Relaxed structures from a DFT study of the aqueous equilibrium [Ba(HO2)(H2O)8]⁺ ⇌ [Ba(HO2)(OH)(H2O)5] + 2 H2O + H⁺; ligand, in any protonation state: peroxide

They can include metastable forms and fragments. Learned potentials proposed many of the starting structures.

A dissolved species (1 Ba, 17 H and 10 O atoms, charge +1, singlet), relaxed in B3LYP-D4 in a continuum of water:
28
pbc="F F F"
Ba -0.134 -0.017 -0.087
O 2.878 0.347 -1.931
O 2.211 -0.912 -1.554
O -0.426 -2.699 -0.952
O 1.32 -1.628 1.794
O 0.517 1.255 -2.568
O -2.312 -1.126 1.342
O 0.139 0.797 2.682
O -2.425 0.058 -1.757
O 2.249 1.52 0.289
O -1.397 2.479 0.255
H 2.894 -1.382 -1.048
H -1.272 -3.048 -1.273
H 0.237 -3.072 -1.553
H 1.103 -2.537 2.051
H 1.082 -1.078 2.562
H 0.476 2.22 -2.629
H 1.497 1.029 -2.464
H -2.971 -0.566 1.781
H -2.174 -1.865 1.955
H -0.625 0.872 3.276
H 0.695 1.563 2.895
H -2.322 0.207 -2.71
H -3.156 -0.575 -1.684
H 2.653 1.129 -0.56
H 2.862 1.294 1.003
H -2.213 2.75 -0.194
H -1.384 2.986 1.081

A dissolved species (1 Ba, 17 H and 10 O atoms, charge +1, singlet), relaxed in B3LYP-D4 in a continuum of water:
28
pbc="F F F"
Ba -0.047 0.185 -0.019
O 1.361 -2.41 0.65
O 0.41 -3.296 1.291
O 2.543 0.014 -1.131
O -0.042 1.48 -2.544
O -1.553 -2.07 0.412
O 1.766 -0.042 2.186
O -2.589 1.287 -0.591
O 0.628 2.909 0.395
O -1.285 1.022 2.392
O -0.913 -1.758 -2.084
H 1.663 -2.924 -0.119
H -0.509 -2.846 0.964
H 3.238 -0.581 -0.811
H 2.722 0.121 -2.078
H 0.031 0.965 -3.362
H 0.457 2.293 -2.719
H -2.407 -2.258 0.822
H 2.526 0.541 2.333
H 2.147 -0.919 2.01
H -2.671 1.965 -1.28
H -3.245 1.534 0.079
H 1.454 3.315 0.091
H 0.456 3.318 1.258
H -2.245 0.969 2.515
H -0.911 0.737 3.24
H -1.35 -2.039 -1.222
H -1.637 -1.51 -2.678

A dissolved species (1 Ba, 15 H and 9 O atoms, charge +1, singlet), relaxed in B3LYP-D4 in a continuum of water:
25
pbc="F F F"
Ba -0.175 -0.066 0.049
O 1.896 -1.673 0.704
O 3.106 -1.027 0.156
O -0.393 2.469 -1.145
O 1.699 -0.411 -2.097
O -1.207 -2.405 1.224
O -2.957 0.418 0.353
O -0.645 0.977 2.621
O -1.585 -1.094 -2.162
O 2.144 1.41 0.89
H 3.831 -1.615 0.425
H 0.344 3.003 -1.478
H -1.183 2.844 -1.563
H 2.449 -0.659 -1.511
H 2.029 0.318 -2.642
H -2.119 -2.571 1.508
H -0.685 -3.118 1.621
H -3.34 1.111 0.912
H -3.596 0.299 -0.367
H -1.357 0.704 3.219
H 0.067 1.284 3.203
H -1.147 -1.493 -2.93
H -2.436 -1.553 -2.095
H 2.492 2.174 0.408
H 2.769 0.674 0.697

A dissolved species (1 Ba, 17 H and 10 O atoms, charge +1, singlet), relaxed in B3LYP-D4 in a continuum of water:
28
pbc="F F F"
Ba -0.149 0.094 -0.275
O -0.146 -2.165 1.433
O 0.941 -1.913 2.389
O 0.632 0.81 2.413
O -2.239 -0.669 1.749
O 1.047 -0.803 -2.667
O -2.029 -1.763 -1.307
O -1.602 1.25 -2.425
O 1.705 2.142 -0.892
O -1.278 2.582 0.46
O 2.427 -1.099 0.233
H 0.911 -2.678 2.988
H 1.454 1.305 2.549
H 0.835 -0.106 2.705
H -2.235 -0.155 2.569
H -1.468 -1.32 1.831
H 0.645 -0.821 -3.549
H 1.779 -1.436 -2.711
H -2.364 -2.473 -0.738
H -1.884 -2.185 -2.168
H -1.314 2.051 -2.89
H -2.036 0.712 -3.106
H 2.616 1.958 -1.167
H 1.768 2.942 -0.346
H -2.06 2.956 0.026
H -1.359 2.845 1.389
H 2.191 -1.502 1.097
H 3.212 -0.56 0.41

A dissolved species with 12 outer waters (1 Ba, 41 H and 22 O atoms, charge +1, singlet), relaxed in B3LYP-D4 in a continuum of water:
64
pbc="F F F"
Ba -0.038 0.201 -0.111
O 3.215 0.579 -1.46
O 2.588 -0.583 -0.817
O -0.044 -2.448 -1.169
O 1.103 -1.472 1.968
O 0.876 0.882 -2.707
O -2.213 -1.192 1.175
O -0.653 1.558 2.382
O -2.461 0.316 -1.701
O 2.175 2.003 0.536
O -1.019 2.93 -0.546
H 3.193 -0.809 -0.074
H -0.803 -2.76 -1.719
H 0.758 -2.656 -1.707
H 0.563 -2.296 1.952
H 0.985 -1.053 2.849
H 0.63 1.803 -2.938
H 1.824 0.906 -2.397
H -2.672 -0.567 1.78
H -1.896 -1.947 1.699
H -1.63 1.519 2.5
H -0.409 2.499 2.273
H -2.405 0.5 -2.651
H -3.026 -0.488 -1.609
H 2.699 1.635 -0.233
H 2.64 1.699 1.352
H -1.981 2.928 -0.357
H -0.599 3.491 0.143
O 3.758 -1.343 1.543
H 2.821 -1.581 1.764
H 4.293 -2.133 1.711
O -3.682 2.202 -0.134
H -3.402 1.515 -0.789
H -4.494 2.597 -0.485
O -0.535 -3.57 1.31
H -0.325 -3.339 0.372
H -0.261 -4.491 1.426
O -3.343 1.044 2.318
H -3.619 1.496 1.483
H -4.045 1.204 2.966
O -3.797 -1.92 -0.894
H -3.323 -1.746 -0.041
H -4.744 -1.938 -0.69
O 3.823 -0.983 -3.494
H 3.648 -0.304 -2.77
H 3.545 -0.554 -4.317
O 0.98 0.274 4.082
H 0.301 0.806 3.591
H 0.694 0.242 5.007
O 2.153 -3.062 -2.745
H 1.903 -3.533 -3.553
H 2.728 -2.314 -3.049
O -0.081 3.495 -3.042
H -0.515 3.376 -2.161
H -0.81 3.559 -3.678
O 3.374 1.093 2.87
H 3.687 0.24 2.5
H 2.588 0.845 3.404
O -2.218 -3.317 -2.62
H -2.901 -2.93 -2.023
H -2.322 -4.277 -2.536
O 0.538 3.946 1.468
H 0.899 4.814 1.697
H 1.284 3.411 1.1

A dissolved species with 12 outer waters (1 Ba, 41 H and 22 O atoms, charge +1, singlet), relaxed in B3LYP-D4 in a continuum of water:
64
pbc="F F F"
Ba 0.11 -0.09 -0.089
O 1.474 -2.707 -0.082
O 0.672 -3.683 0.621
O 2.793 0.082 -1.163
O 0.065 0.437 -2.892
O -1.437 -2.249 0.435
O 1.868 -0.282 2.141
O -2.378 1.18 -0.776
O 0.82 2.662 0.333
O -1.092 0.912 2.339
O -1.523 -2.694 -2.267
H 1.42 -3.012 -1.045
H -0.251 -3.221 0.596
H 3.381 -0.455 -0.589
H 2.802 -0.348 -2.049
H -0.846 0.264 -3.215
H 0.247 1.398 -3.068
H -2.304 -2.671 0.507
H 1.95 0.591 2.575
H 2.761 -0.566 1.855
H -2.129 2.118 -0.95
H -2.972 1.213 0.009
H 1.638 2.865 -0.176
H 1.041 2.76 1.284
H -1.984 1.275 2.144
H -1.28 0.039 2.767
H -1.524 -2.551 -1.283
H -1.949 -1.894 -2.642
O 3.86 -1.615 0.753
H 4.671 -2.127 0.885
H 3.151 -2.26 0.528
O -1.213 3.667 -1.154
H -1.589 4.527 -0.914
H -0.517 3.469 -0.479
O -3.752 1.329 1.619
H -4.357 2.048 1.853
H -4.026 0.545 2.161
O -2.614 -0.218 -3.105
H -3.339 0.009 -3.705
H -2.748 0.315 -2.284
O 0.673 3.074 -3.161
H -0.008 3.429 -2.549
H 1.5 3.067 -2.63
O 1.14 2.262 3.063
H 1.153 2.817 3.857
H 0.237 1.863 3.009
O 1.11 -3.338 -2.607
H 0.149 -3.096 -2.602
H 1.552 -2.595 -3.078
O 2.885 2.772 -1.457
H 3.76 3.187 -1.43
H 3.029 1.795 -1.369
O 2.205 -1.011 -3.629
H 2.574 -0.814 -4.502
H 1.381 -0.464 -3.539
O -4.21 -0.918 3.098
H -4.566 -0.76 3.985
H -3.286 -1.229 3.241
O 0.995 -2.175 3.953
H 1.364 -1.481 3.355
H 1.215 -1.88 4.85
O -1.563 -1.676 3.063
H -1.476 -1.952 2.105
H -0.715 -1.937 3.494

A dissolved species (1 Ba, 14 H and 9 O atoms, singlet), relaxed in B3LYP-D4 in a continuum of water:
24
pbc="F F F"
Ba 0.072 -0.485 -0.089
O -2.332 2.047 -0.375
O -2.51 0.623 -0.71
O 2.611 -1.518 -0.618
O -1.14 -2.762 0.363
O 0.051 -0.463 -2.927
O -0.904 1.561 1.708
O 1.84 1.201 1.411
O -0.075 1.999 -1.66
O 0.187 -2.014 2.427
H -3.301 0.373 -0.205
H 3.331 -1.522 0.032
H 2.788 -2.28 -1.191
H -2.023 -3.15 0.428
H 0.098 0.514 -2.937
H 0.746 -0.766 -3.532
H -1.549 1.871 0.977
H -1.445 1.352 2.484
H 2.427 1.864 1.018
H 1.062 1.697 1.733
H -0.964 2.204 -1.216
H 0.496 2.762 -1.492
H 0.926 -2.606 2.626
H -0.392 -2.503 1.744

A dissolved species (1 Ba, 12 H and 8 O atoms, singlet), relaxed in B3LYP-D4 in a continuum of water:
21
pbc="F F F"
Ba 0.428 0.068 -0.072
O 2.959 0.593 -0.575
O 2.588 -0.123 -1.819
O -0.653 2.182 -1.561
O 0.647 2.208 1.724
O 1.099 -2.716 0.524
O -1.054 -1.152 -2.115
O -0.239 -1.344 2.241
O -2.179 0.109 1.364
H 0.122 -1.18 3.123
H 0.573 -2.368 1.321
H -0.976 2.121 -2.473
H -0.678 -1.746 -2.783
H -2.943 -0.428 1.11
H 1.206 2.99 1.598
H -1.978 -1.434 -2.022
H 2.655 0.563 -2.504
H -0.087 2.513 2.28
H -0.533 3.131 -1.399
H 0.594 -3.467 0.178
H -1.55 -0.518 1.86

A dissolved species (1 Ba, 10 H and 7 O atoms, singlet), relaxed in B3LYP-D4 in a continuum of water:
18
pbc="F F F"
Ba 0.05 -0.158 -0.407
O 0.886 1.118 -2.717
O 0.267 -0.201 -2.992
O 0.947 -2.531 0.714
O -2.356 -1.551 0.381
O -2.42 1.005 0.074
O 2.656 0.331 0.465
O -0.397 2.408 0.822
H 1.81 0.998 -2.996
H 0.405 -3.321 0.868
H 1.864 -2.841 0.762
H -2.543 -1.836 1.288
H -2.611 -0.569 0.334
H -3.002 1.372 -0.607
H 3.108 1.174 0.303
H 3.021 0.01 1.305
H -0.362 2.553 1.779
H -1.322 2.038 0.624

A dissolved species (1 Ba, 12 H and 8 O atoms, singlet), relaxed in B3LYP-D4 in a continuum of water:
21
pbc="F F F"
Ba -0.311 -0.17 0.095
O 0.276 -2.765 -0.568
O 0.92 -2.599 0.75
O 1.547 -1.04 -2.069
O -1.843 -0.263 -2.247
O -2.53 -0.226 1.5
O 2.158 0.896 0.927
O -0.324 2.487 -0.778
O -0.604 0.641 2.946
H 1.866 -2.729 0.567
H 1.193 -1.856 -1.596
H 2.511 -1.084 -1.989
H -1.482 -0.226 -3.147
H -2.768 0.014 -2.337
H -3.225 -0.798 1.853
H 2.324 1.145 1.849
H 3.023 0.62 0.585
H -0.846 2.869 -1.501
H 0.326 3.168 -0.549
H -0.712 1.581 3.154
H -1.498 0.335 2.557

A dissolved species with 12 outer waters (1 Ba, 36 H and 20 O atoms, singlet), relaxed in B3LYP-D4 in a continuum of water:
57
pbc="F F F"
Ba -0.936 0.34 0.851
O -0.342 -2.164 -0.047
O 0.11 -2.19 1.35
O 0.648 -0.157 -1.625
O -2.951 0.182 -1.082
O -2.271 0.508 3.038
O 1.639 1.107 1.698
O -0.644 2.954 -0.187
O -1.164 2.642 4.038
H 1.065 -2.462 1.277
H 0.582 -1.04 -1.197
H 1.595 0.107 -1.655
H -2.534 0.284 -1.965
H -3.457 -0.666 -1.127
H -2.988 0.187 3.601
H 1.67 1.387 2.65
H 2.405 0.509 1.538
H -1.045 3.123 -1.078
H 0.318 3.138 -0.286
H -1.287 3.318 3.335
H -1.636 1.808 3.686
O 2.132 3.016 -0.153
H 2.035 2.414 0.632
H 2.648 3.777 0.154
O 3.724 -0.473 0.749
H 3.681 -0.016 -0.127
H 4.627 -0.334 1.075
O 2.656 -3 0.929
H 3.11 -2.14 0.767
H 2.421 -3.357 0.049
O -1.774 3.242 -2.65
H -1.589 2.342 -3.011
H -1.295 3.854 -3.23
O -2.383 -3.826 -0.144
H -1.612 -3.182 -0.077
H -2.025 -4.556 -0.692
O -4.307 -2.211 -1.111
H -4.549 -2.481 -2.009
H -3.622 -2.872 -0.814
O 1.147 -3.933 -1.326
H 0.565 -3.245 -0.874
H 1.402 -3.536 -2.173
O -1.546 4.472 1.921
H -0.988 5.262 1.979
H -1.22 3.986 1.125
O 1.439 2.042 4.224
H 1.526 1.38 4.927
H 0.464 2.267 4.194
O -1.307 0.629 -3.302
H -1.29 0.215 -4.177
H -0.513 0.294 -2.812
O 3.191 0.908 -1.539
H 3.763 1.084 -2.302
H 2.928 1.788 -1.172
O -0.924 -5.754 -1.645
H -0.136 -5.159 -1.615
H -1.159 -5.811 -2.583

A dissolved species with 12 outer waters (1 Ba, 38 H and 21 O atoms, singlet), relaxed in B3LYP-D4 in a continuum of water:
60
pbc="F F F"
Ba 0.213 0.005 -0.298
O -2.782 1.856 -0.369
O -2.567 0.476 -0.831
O 2.532 -1.698 -0.225
O -0.684 -2.451 0.045
O 0.849 -0.353 -2.941
O -1.239 1.48 1.695
O 2.102 1.039 1.604
O -0.497 2.477 -1.535
O -0.221 -2.459 2.622
H -3.08 -0.06 -0.178
H 2.7 -1.818 0.735
H 2.183 -2.563 -0.556
H -1.608 -2.695 -0.139
H 0.411 0.275 -3.558
H 0.819 -1.251 -3.348
H -1.946 1.717 1.015
H -1.631 0.826 2.316
H 2.796 1.455 1.039
H 1.669 1.804 2.053
H -1.4 2.471 -1.097
H 0.065 3.158 -1.103
H 0.706 -2.153 2.699
H -0.402 -2.526 1.624
O 1.067 -3.782 -1.184
H 1.106 -4.702 -0.886
H 0.277 -3.319 -0.671
O -2.134 -0.669 3.185
H -1.398 -1.334 3.057
H -2.374 -0.703 4.123
O 0.669 3.286 2.384
H -0.122 2.725 2.194
H 0.911 3.666 1.512
O 1.469 3.964 -0.243
H 2.271 3.4 -0.348
H 1.732 4.85 -0.533
O 2.479 -1.477 2.561
H 3.161 -1.614 3.235
H 2.441 -0.502 2.401
O -4.031 -0.82 1.176
H -4.564 0.009 1.206
H -3.407 -0.777 1.938
O 3.674 2.252 -0.295
H 4.526 2.649 -0.062
H 3.888 1.458 -0.855
O -0.479 1.756 -4.163
H 0.064 2.358 -4.694
H -0.489 2.146 -3.254
O 0.797 -2.984 -3.761
H 1.587 -3.243 -4.258
H 0.922 -3.372 -2.855
O -3.569 -2.97 -0.49
H -3.833 -2.235 0.108
H -3.937 -3.768 -0.083
O 4.139 -0.035 -1.682
H 5.066 -0.308 -1.625
H 3.635 -0.712 -1.167
O -5.14 1.682 0.817
H -4.262 1.844 0.352
H -5.131 2.265 1.591

A dissolved species (1 Ba, 17 H and 10 O atoms, charge +1, singlet), relaxed in B3LYP-D4 in a continuum of water:
28
pbc="F F F"
Ba -0.107 -0.293 -0.348
O 0.065 2.381 1.011
O 0.381 1.972 2.38
O 0.413 -2.913 0.542
O 1.945 -0.196 1.675
O -2.224 1.692 -0.05
O 1.751 1.885 -0.918
O -0.925 0.398 -2.941
O -1.256 -0.233 2.274
O 1.686 -1.481 -2.148
O -2.302 -1.962 -0.912
H -3.031 -1.653 -1.472
H 2.203 -2.269 -1.919
H 2.686 1.801 -0.684
H 2.863 -0.037 1.406
H -2.458 2.326 -0.743
H -0.418 0.241 -3.752
H -0.248 -3.622 0.531
H -0.788 0.56 2.615
H 0.427 2.809 2.871
H 0.93 -3.07 1.348
H -1.532 1.122 -3.161
H 1.661 0.634 2.114
H -1.478 2.121 0.467
H 2.244 -0.988 -2.769
H -1.051 -0.939 2.905
H -2.727 -2.508 -0.232
H 1.291 2.222 -0.09

A dissolved species (1 Ba, 15 H and 9 O atoms, charge +1, singlet), relaxed in B3LYP-D4 in a continuum of water:
25
pbc="F F F"
Ba 0.064 0.172 -0.068
O 0.515 -3.157 0.938
O -0.64 -2.618 0.2
O 0.739 -1.036 2.404
O -2.649 0.036 0.548
O 2.154 -1.711 -0.473
O -0.298 2.335 1.698
O 2.418 1.655 -0.265
O -0.369 -0.614 -2.707
O -0.912 2.346 -1.54
H 1.638 -2.425 0.028
H -1.075 2.404 2.274
H -0.97 2.437 -2.504
H -3.317 0.722 0.396
H 3.293 1.308 -0.498
H 0.143 -1.036 3.167
H -0.926 -0.181 -3.372
H 0.672 -1.963 1.99
H 2.5 2.618 -0.336
H 0.429 2.709 2.22
H -0.202 -1.503 -3.056
H -1.025 3.244 -1.193
H -1.397 -2.881 0.749
H -3.153 -0.771 0.736
H 2.367 -2.09 -1.338

A dissolved species (1 Ba, 17 H and 10 O atoms, charge +1, singlet), relaxed in B3LYP-D4 in a continuum of water:
28
pbc="F F F"
Ba -0.172 -0.263 -0.416
O 0.091 2.331 1.069
O 0.396 1.846 2.415
O 0.543 -2.784 0.661
O 1.908 -0.314 1.602
O -2.214 1.774 -0.037
O 1.727 1.886 -0.915
O -0.999 0.414 -3.008
O -1.323 -0.288 2.204
O 1.657 -1.461 -2.174
O -2.305 -1.994 -0.97
H -2.988 -1.789 -1.627
H 2.135 -2.273 -1.941
H 2.663 1.749 -0.708
H 2.828 -0.154 1.345
H -2.421 2.447 -0.703
H -0.481 0.274 -3.816
H -0.079 -3.425 1.038
H -0.825 0.467 2.588
H 0.482 2.657 2.944
H 1.121 -2.531 1.4
H -1.598 1.147 -3.219
H 1.631 0.496 2.084
H -1.461 2.154 0.507
H 2.271 -0.963 -2.736
H -1.14 -1.037 2.791
H -2.748 -2.558 -0.318
H 1.3 2.193 -0.06

A dissolved species (1 Ba, 17 H and 10 O atoms, charge +1, singlet), relaxed in B3LYP-D4 in a continuum of water:
28
pbc="F F F"
Ba -0.153 0.077 0.108
O 0.334 -1.19 -3.164
O -0.817 -0.405 -2.683
O -0.464 -1.329 2.575
O -1.692 1.644 1.905
O -1.041 2.437 -1.162
O 0.146 -2.571 -0.962
O -2.827 -0.8 -0.036
O 1.57 1.958 1.338
O 2.122 -1.25 1.322
O 1.928 0.36 -1.825
H -0.836 0.355 -3.288
H -1.094 -2.048 2.732
H 0.415 -1.745 2.604
H -1.922 2.577 1.777
H -1.644 1.528 2.866
H -1.149 3.286 -0.708
H -0.77 2.67 -2.064
H 0.295 -2.195 -1.891
H 0.948 -3.072 -0.754
H -3.142 -1.566 -0.54
H -3.469 -0.692 0.682
H 2.395 2.25 0.921
H 1.219 2.749 1.774
H 2.569 -1.978 0.862
H 2.84 -0.726 1.71
H 1.451 -0.281 -2.454
H 2.789 -0.044 -1.645

A dissolved species with 12 outer waters (1 Ba, 41 H and 22 O atoms, charge +1, singlet), relaxed in B3LYP-D4 in a continuum of water:
64
pbc="F F F"
Ba -0.653 0.141 -0.311
O -0.866 -1.166 -3.538
O -1.949 -0.441 -2.847
O -0.227 -0.985 2.321
O -2.443 1.654 1.407
O -1.433 2.687 -1.258
O -0.577 -2.578 -1.401
O -3.138 -1.098 0.303
O 1.235 1.798 1.044
O 2.051 -1.061 -0.179
O 0.776 0.658 -2.786
H -2.155 0.296 -3.475
H -0.484 -1.934 2.405
H 0.732 -0.934 2.518
H -2.278 2.611 1.293
H -2.197 1.476 2.339
H -1.398 3.398 -0.588
H -0.984 3.022 -2.061
H -0.632 -2.166 -2.331
H 0.289 -3.03 -1.317
H -3.089 -2.08 0.288
H -3.513 -0.869 1.166
H 1.842 2.275 0.427
H 0.899 2.456 1.694
H 2.067 -2.031 -0.355
H 2.377 -0.943 0.738
H 0.265 -0.119 -3.209
H 1.727 0.443 -2.757
O 2.44 -0.202 2.418
H 2.126 0.653 2.025
H 3.168 0.012 3.019
O -0.955 -3.636 2.351
H -1.553 -3.761 1.569
H -1.444 -3.97 3.117
O 0.069 3.309 3.042
H 0.586 3.751 3.731
H -0.374 2.538 3.474
O -0.179 2.948 -3.707
H 0.325 2.128 -3.439
H 0.448 3.536 -4.152
O -2.436 1.65 -4.559
H -2.37 1.377 -5.486
H -1.631 2.197 -4.394
O 1.399 -4.895 1.696
H 0.561 -4.463 1.995
H 2.066 -4.628 2.347
O 1.861 -3.736 -0.708
H 2.512 -4.236 -1.222
H 1.747 -4.218 0.154
O -2.428 -3.737 0.078
H -1.759 -3.413 -0.59
H -2.858 -4.516 -0.304
O -1.495 4.315 1.031
H -0.916 4.127 1.807
H -2.039 5.078 1.276
O 2.915 2.857 -0.846
H 3.214 2.016 -1.269
H 3.72 3.26 -0.488
O -1.239 1.025 3.837
H -1.595 0.76 4.698
H -0.881 0.204 3.411
O 3.426 0.393 -1.956
H 3.042 -0.218 -1.271
H 4.28 0.017 -2.216

A dissolved species with 12 outer waters (1 Ba, 41 H and 22 O atoms, charge +1, singlet), relaxed in B3LYP-D4 in a continuum of water:
64
pbc="F F F"
Ba 0.178 -0.052 -0.537
O -0.251 2.467 0.933
O 0.09 2.124 2.311
O 0.773 -2.714 0.325
O 2.073 0.346 1.689
O -2.205 1.554 -0.666
O 1.698 2.511 -0.818
O -0.132 0.261 -3.293
O -0.969 -0.378 2.156
O 2.769 -0.536 -1.673
O -2.043 -1.719 -1.168
H -2.874 -1.31 -0.831
H 2.929 -1.511 -1.68
H 2.576 2.292 -0.449
H 2.905 0.685 1.293
H -2.97 1.025 -0.357
H 0.717 0.278 -3.782
H -0.025 -3.294 0.294
H -0.722 0.532 2.445
H -0.055 2.963 2.821
H 1.008 -2.638 1.277
H -0.675 -0.462 -3.682
H 1.602 1.115 2.077
H -1.807 1.99 0.124
H 2.786 -0.231 -2.609
H -0.34 -0.971 2.617
H -1.982 -2.604 -0.736
H 1.079 2.679 -0.047
O -1.803 -1.863 -3.887
H -2.639 -1.638 -4.321
H -2.004 -1.868 -2.918
O -0.405 4.516 3.551
H 0.397 4.969 3.854
H -0.616 4.919 2.674
O 2.038 3.209 -3.42
H 1.884 3.052 -2.454
H 2.763 3.849 -3.461
O 2.815 -3.265 -1.41
H 2.104 -3.187 -0.726
H 3.57 -3.664 -0.953
O 1.276 -1.914 2.919
H 1.728 -2.258 3.704
H 1.781 -1.117 2.623
O -3.494 -1.204 2.475
H -3.906 -0.82 3.263
H -2.565 -0.845 2.445
O 4.066 1.175 -0.012
H 5.032 1.223 -0.043
H 3.79 0.49 -0.672
O -4.147 -0.343 -0.02
H -4.069 -0.639 0.922
H -5.089 -0.377 -0.243
O -1.602 -4.078 0.164
H -2.145 -4.088 0.998
H -1.717 -4.946 -0.25
O 2.484 0.636 -4.155
H 2.941 0.524 -5.002
H 2.431 1.613 -3.987
O -0.999 5.01 0.921
H -0.335 5.513 0.427
H -0.704 4.05 0.858
O -3.103 -3.918 2.403
H -2.618 -4.17 3.203
H -3.272 -2.947 2.5

A dissolved species (1 Ba, 16 H and 10 O atoms, singlet), relaxed in B3LYP-D4 in a continuum of water:
27
pbc="F F F"
Ba -0.316 -0.398 -0.166
O 2.317 1.508 1.432
O 2.347 1.1 0.028
O -2.625 0.736 -1.315
O -0.408 1.999 1.444
O -1.457 -2.74 0.251
O 2.369 -1.445 -0.563
O -2.492 -1.012 1.823
O 0.527 2.066 -1.579
O 1.133 -0.831 2.284
O -0.108 -1.146 -2.889
H 3.152 1.989 1.556
H -2.576 1.644 -1.651
H -3.496 0.676 -0.893
H -0.825 1.962 2.317
H 0.554 2.072 1.625
H -1.951 -3.486 -0.114
H 2.77 -1.56 -1.437
H 2.576 -0.499 -0.293
H -2.251 -1.825 1.248
H -3.395 -0.769 1.572
H 1.312 1.878 -0.977
H 0.875 2.006 -2.48
H 1.705 -0.033 2.248
H 0.66 -0.763 3.126
H -0.89 -1.267 -3.451
H 0.491 -1.864 -3.146

A dissolved species (1 Ba, 12 H and 8 O atoms, singlet), relaxed in B3LYP-D4 in a continuum of water:
21
pbc="F F F"
Ba -0.04 -0.124 -0.012
O 2.167 -1.568 -0.96
O 0.927 -2.272 -1.347
O 1.273 0.17 2.422
O -0.034 -2.873 1.009
O -2.208 0.24 -1.877
O 1.318 2.403 -0.24
O -2.275 0.349 1.577
O -0.006 1.521 -2.258
H -2.325 0.242 2.54
H 0.483 1.336 -3.073
H 0.612 -3.209 1.648
H 0.859 2.264 -1.136
H -1.457 0.838 -2.211
H 1.287 -0.46 3.16
H 2.543 -1.297 -1.815
H 0.426 -2.891 0.114
H 1.636 0.993 2.785
H -2.965 0.821 -1.716
H 0.97 3.231 0.121
H -3.193 0.286 1.27

A dissolved species (1 Ba, 14 H and 9 O atoms, singlet), relaxed in B3LYP-D4 in a continuum of water:
24
pbc="F F F"
Ba -0.372 0.173 -0.161
O 1.789 -0.024 2.725
O 1.315 1.072 1.868
O 2.553 0.949 -0.421
O -0.039 2.92 -0.674
O -2.824 0.956 0.454
O 1.08 -1.976 1.012
O -0.067 0.262 -2.945
O -2.018 -0.76 2.179
O -1.276 -2.248 -1.3
H 2.729 0.185 2.861
H 2.25 1.019 0.542
H 3.188 0.219 -0.441
H 0.781 3.307 -1.017
H -0.738 3.535 -0.941
H -3.698 0.871 0.048
H 1.505 -1.417 1.711
H 1.813 -2.397 0.539
H 0.437 0.941 -3.419
H -0.054 -0.513 -3.528
H -2.432 -1.627 2.062
H -2.535 -0.12 1.57
H -1.971 -2.295 -1.975
H -1.414 -3.034 -0.749

A dissolved species with 12 outer waters (1 Ba, 40 H and 22 O atoms, singlet), relaxed in B3LYP-D4 in a continuum of water:
63
pbc="F F F"
Ba 0.364 -0.015 0.426
O 1.948 2.005 2.83
O 2.256 1.839 1.406
O -2.429 0.412 -0.163
O -0.847 1.571 2.445
O -0.931 -2.366 0.642
O 2.782 -1.289 0.061
O -2.827 -1.303 1.988
O 0.554 3.008 -0.231
O 1.193 -0.69 3.082
O 0.435 -0.108 -2.451
H 2.843 2.064 3.247
H -2.548 1.386 -0.112
H -2.84 -0.008 0.623
H -1.587 2.216 2.368
H -0.098 2.05 2.839
H -0.52 -3.11 1.104
H 3.112 -1.977 -0.562
H 3.557 -0.801 0.412
H -2.116 -1.834 1.457
H -3.609 -1.872 2.037
H 1.276 2.748 0.413
H 0.919 2.97 -1.139
H 1.469 0.235 3.263
H 0.361 -0.831 3.591
H -0.5 -0.162 -2.739
H 0.825 -0.959 -2.76
O -1.329 -2.94 -1.841
H -1.734 -2.123 -2.197
H -1.177 -2.743 -0.842
O -1.914 2.506 -3.209
H -0.936 2.591 -3.226
H -2.069 1.541 -3.147
O -3.008 3.293 2.093
H -2.916 3.307 1.115
H -3.831 2.809 2.263
O 3.386 -3.291 -1.729
H 2.563 -3.153 -2.261
H 4.114 -3.092 -2.337
O 0.926 2.516 -2.963
H 0.927 1.531 -2.897
H 1.558 2.742 -3.661
O -2.364 -0.341 -2.727
H -3.207 -0.512 -3.174
H -2.577 -0.118 -1.784
O -2.974 -5.099 -2.152
H -3.771 -4.917 -1.632
H -2.404 -4.3 -2.024
O -2.171 3.168 -0.522
H -1.203 3.157 -0.33
H -2.215 3.016 -1.496
O 1.061 -2.731 -3.059
H 0.968 -3.035 -3.974
H 0.184 -2.92 -2.619
O 4.496 0.553 1.294
H 3.626 1.09 1.295
H 5.08 1.001 0.665
O 4.539 1.799 3.786
H 5.086 2.599 3.77
H 4.752 1.325 2.948
O -1.284 -1.157 4.281
H -1.331 -2.024 4.712
H -1.895 -1.224 3.505

A dissolved species with 12 outer waters (1 Ba, 36 H and 20 O atoms, singlet), relaxed in B3LYP-D4 in a continuum of water:
57
pbc="F F F"
Ba 0.214 -0.705 0.073
O 2.503 -1.006 -1.495
O 1.715 -2.249 -1.528
O 1.071 0.135 2.627
O 0.277 -3.186 1.416
O -2.107 -0.866 -1.652
O 1.154 2.026 -0.272
O -2.025 0.101 1.624
O -0.428 1.05 -2.096
H -1.733 0.877 2.158
H 0.053 0.969 -2.934
H 0.341 -2.991 2.38
H 0.606 1.814 -1.093
H -1.557 -0.083 -1.993
H 0.544 0.929 2.865
H 2.345 -0.61 -2.388
H 1.13 -3.602 1.152
H 2.025 0.399 2.674
H -2.901 -0.454 -1.256
H 0.658 2.738 0.183
H -2.767 0.416 1.055
O 0.699 -2.503 -3.979
H -0.279 -2.564 -3.895
H 1.049 -2.472 -3.04
O 2.674 -3.928 0.237
H 2.746 -4.8 -0.179
H 2.381 -3.301 -0.501
O 3.82 1.808 0.047
H 2.854 1.954 -0.131
H 4.228 2.685 -0.012
O -0.802 2.175 2.95
H -1.141 2.603 3.75
H -0.801 2.865 2.241
O -2.164 2.795 -1.306
H -2.472 3.393 -2.003
H -1.482 2.171 -1.738
O 0.216 -2.147 3.998
H 0.566 -1.304 3.631
H -0.763 -2.049 3.932
O -3.828 0.911 -0.269
H -3.35 1.684 -0.666
H -4.751 1.184 -0.156
O -2.087 -2.681 -3.655
H -2.566 -2.318 -4.415
H -2.197 -2.008 -2.935
O -0.74 3.805 0.779
H -0.702 4.773 0.777
H -1.327 3.544 0.022
O 1.755 -0.005 -3.99
H 1.317 -0.875 -4.179
H 2.429 0.1 -4.678
O 3.727 0.732 2.554
H 4.03 1.39 3.197
H 3.828 1.167 1.668
O -2.502 -1.859 3.473
H -2.415 -1.137 2.802
H -3.067 -1.491 4.169
